First-principles data

When Ti3Ru4Al (space group I4/mmm) is calculated with r2SCAN meta-GGA, the computed energy band gap is 0.00 eV.
When Ag4AuGa4 (space group I4/mmm) is calculated with r2SCAN meta-GGA, the computed energy band gap is 0.00 eV.
We ran r2SCAN meta-GGA on BaCuPuO5 (space group C2/c) and found that its computed energy band gap is 0.00 eV.
We ran HSE06 hybrid DFT on Y2FeGe2 (space group C2/m) and found that its computed energy band gap is 0.00 eV.
We ran HSE06 hybrid DFT on Eu3UO7 (space group P-1) and found that its computed energy band gap is 0.09 eV.
We ran HSE06 hybrid DFT on SrYAgSe3 (space group P2_1/m) and found that its computed energy band gap is 1.69 eV.
We ran HSE06 hybrid DFT on Ba3Sc2O7 (space group I4/mmm) and found that its computed energy band gap is 0.00 eV.
We ran HSE06 hybrid DFT on Cs2Pt3US6 (space group Fmmm) and found that its computed energy band gap is 2.13 eV.
When NdBi2O4Cl (space group P4/mmm) is calculated with HSE06 hybrid DFT (remark: 4f levels left out), the computed energy band gap is 2.25 eV.
When Hf2PSe2 (space group R-3m) is calculated with r2SCAN+rVV10, the computed energy band gap is 0.00 eV.
We ran HSE06 hybrid DFT on SrZnOSe (space group P6_3mc) and found that its computed energy band gap is 3.19 eV.
We ran HSE06 hybrid DFT on ZrSnTe4 (space group Cmc2_1) and found that its computed energy band gap is 0.62 eV.
We ran HSE06 hybrid DFT on ScCr2GeS6 (space group R3) and found that its computed energy band gap is 0.00 eV.
We ran HSE06 hybrid DFT on SrMnCl6 (space group C2/c) and found that its computed energy band gap is 1.89 eV.
When Cu3Ni(OH)6Br2 (space group R-3m) is calculated with HSE06 hybrid DFT, the computed energy band gap is 3.34 eV.
We ran r2SCAN+rVV10 on CeBr4 (space group C2/m) and found that its computed energy band gap is 1.10 eV.
When CuAuGa2Se4 (space group I-42m) is calculated with HSE06 hybrid DFT, the computed energy band gap is 0.43 eV.
We ran HSE06 hybrid DFT on MgFe2SnO6 (space group R3) and found that its computed energy band gap is 3.76 eV.
We ran HSE06 hybrid DFT on CsKOsBr6 (space group C2) and found that its computed energy band gap is 1.64 eV.
When BaFe2Se4 (space group I4/m) is calculated with HSE06 hybrid DFT, the computed energy band gap is 1.88 eV.
We ran HSE06 hybrid DFT on Li3Fe2RhO6 (space group C2/m) and found that its computed energy band gap is 2.95 eV.
We ran HSE06 hybrid DFT on CuTa2O6 (space group P-1) and found that its computed energy band gap is 3.94 eV. When CuTa2O6 (phase not stated) is measured, the band gap is 2.4 eV.
When Rb2HfW3O12 (space group R-3m) is calculated with HSE06 hybrid DFT, the computed energy band gap is 3.97 eV.
When TiWO4 (space group Cmmm) is calculated with HSE06 hybrid DFT, the computed energy band gap is 0.31 eV.